Simulation summary

near-interfacial V_O in an amorphous Al2O3/In3GaZn2O8 bilayer, both layers amorphous, distance to interface 1 = 6.8 Å, in a-In3GaZn2O8, nearest neighbors 1 × Ga, 1 × In, 2 × Zn by HISS (remark: one site in one model; shallow levels aren't counted; includes a wider rearrangement of the stack; a lower structure may be missing) -> stable charge with the Fermi level at the VBM of amorphous In3GaZn2O8 2 e, stable charge with the Fermi level at the CBM of amorphous In3GaZn2O8 0.00 e